crystal  symmetry  system  method  remark  result
aqueous reaction Si(NH$_2$)$_3$-NHSiH$_3$ + F⁻ + NH$_4$⁺ (Si–N cleavage, silicon nitride cluster model)  -  3 further explicit waters, etchant at 1 mol/L, its parts already together, associative path  ωB97M-V/SMD//B3LYP-D4  this method missed its lab check; probably overstates the barrier, as another protonated group would leave first; ωB97M-V's Si-N barriers are far below those from measured etch rates  ΔG‡ at 25 °C (maximum rise in G from the reactants or any prior on- or off-path minimum) 61.3 kJ mol⁻¹; log10 of the pseudo-first-order Eyring rate constant per bond in s⁻¹ at 25 °C and 1 mol/L preassociated etchant 2.1
wurtzite AlN  P63mc  interstitial C, charge 0, spin 1, about Cs symmetry, nucleus: Al with 4 N at 1.81 to 1.87 Å, 2.81 Å from the atom with the most spin  r2SCAN on HSE06 geometries  the ground state is unsure; the isotropic part lacks core polarization  a$_{iso}$(²⁷Al) 41.0 MHz; ²⁷Al dipolar hyperfine coupling b (A$_∥$ = a$_{iso}$ + 2b) 3.80 MHz